Calculated properties

With PBE0-D3(BJ), we obtain for gaseous [InMe2F]2 a dipole moment of 0.01 D, a HOMO energy of -7.46 eV, a calculated HOMO-LUMO gap of 6.85 eV, a zero-point energy of 385.1 kJ/mol, a standard entropy at 298 K of 555 J/(mol K) and a harmonic wavenumber of the strongest infrared band of 388 cm-1.